Crystal & System & Method & Remark & Valence-band maximum (VBM) of the upper half-slab on the absolute vacuum scale [eV] & E_CBM − E_vac for the slab's top half [eV] \\
\hline
Ge(111), with one H on each top Ge atom, after adsorbing 4.8 HCl per nm² & 1.25 nm² cell & HSE06//r²SCAN+rVV10 & a rebuilt layer, which a real surface needn't reach; r2SCAN+rVV10 missed its lab check on level shifts & -5.80 & -4.22 \\
clean tetragonal SrTiO3(001) with SrO as the outermost layer & surface area of 1.21 nm² per cell & HSE06//r²SCAN+rVV10 & - & -4.77 & -1.25 \\